DFT results

Crystal, Symmetry, System, Theory, Remark, Result
VAu3, No. 139, -, PBEsol, not the ground state, average DOS within approximately ±0.2 eV of the Fermi level 1.093 states/eV per atom; average electron speed at the Fermi level 2.180 10⁵ m/s; spin polarization P close to the Fermi level 56.13 %; G_H 45.84 GPa; Hill-averaged Young's modulus 126.0 GPa; C11 209.2 GPa
SrIrGe2, R-3m, -, HSE12s, -, average DOS within approximately ±0.2 eV of the Fermi level 0.523 states/eV per atom; average electron speed at the Fermi level 4.794 10⁵ m/s; G_H 33.36 GPa; Hill-averaged Young's modulus 88.73 GPa; C11 185.4 GPa; C12 99.63 GPa
VWB4, No. 71, -, HSE06, -, average DOS within approximately ±0.2 eV of the Fermi level 0.309 states/eV per atom
Cu3Te2, P4mm, on the lattice of Ag3Te2, r²SCAN, "doubtful: a control may not isolate what it is meant to, or may not be quite as described", "average DOS within approximately ±0.2 eV of the Fermi level 0.507 states/eV per atom; ħω_p (directional average) 2.832 eV; ħω_p,ab 3.361 eV; c-axis Drude plasma frequency 1.210 eV; ρ_0λ averaged over transport directions 25.63 10⁻¹⁶ Ω m²; ρλ perpendicular to the c-axis 18.67 10⁻¹⁶ Ω m²"
VSiC2, No. 160, constrained to the MoSiC2 lattice, r2SCAN-L, -, average DOS within approximately ±0.2 eV of the Fermi level 0.582 states/eV per atom; average electron speed at the Fermi level 2.205 10⁵ m/s
Hf2CN, Pmma, -, LDA, -, average DOS within approximately ±0.2 eV of the Fermi level 0.364 states/eV per atom
V3W5, No. 229, "biaxial ε_∥ = +1.5%, (110) plane", r2SCAN+rVV10, -, average DOS within approximately ±0.2 eV of the Fermi level 0.566 states/eV per atom; elastic strain energy 8.816 meV per atom; ⟨σ_∥⟩ (tension positive) 5.939 GPa
TiW2Ru, No. 71, -, HSE12s, -, average DOS within approximately ±0.2 eV of the Fermi level 0.426 states/eV per atom; average electron speed at the Fermi level 6.352 10⁵ m/s